Simulation summary

orthorhombic Ni1 Si2 Zr1 (space group Pmn21)
functional: DFT-PBEsol
remark: doubtful: it includes the strain energy of another functional's geometry
ΔEf: -0.73 eV atom⁻¹